Task: estimate the r2SCAN result for Sn<sub>2</sub>Cu<sub>4</sub>Sr in #140.
Answer: ε<sub>1</sub> at 633 nm 5.1 and imaginary part of the relative permittivity at 633 nm 18

Task: estimate the r2SCAN result for Sr2CaPt2 in P4/mbm.
Answer: ε<sub>1</sub> at 633 nm 0.89 and imaginary part of the relative permittivity at 633 nm 13

Q: What does r2SCAN give for Zn<sub>2</sub>Ni<sub>5</sub>B<sub>2</sub> in #64?
A: The ε<sub>1</sub> at 633 nm is -3.6 and the imaginary part of the relative permittivity at 633 nm is 19.

Q: What does r2SCAN give for Sr2Ir4ZnGe3 in P-4m2?
A: The ε<sub>1</sub> at 633 nm is 2.4 and the imaginary part of the relative permittivity at 633 nm is 19.